| Formula | Space group | Method | Computed band gap [eV] |
|---|---|---|---|
| Tl2VBr4F2 | I4/mmm, no. 139 | HSE06 | 1.97 |
| CuTiTeO6 | C2/c, no. 15 | r2SCAN | 1.40 |
| RuRhPt6 | P4/mmm, no. 123 | r2SCAN | 0.00 |
| Rb3AmO4 | P2/c, no. 13 | HSE06 | 2.04 |